{"compound": "ScNa2SbSe4", "space_group": "P2/m", "method": "r2SCAN+rVV10", "mean electron mass [m_e]": 0.83}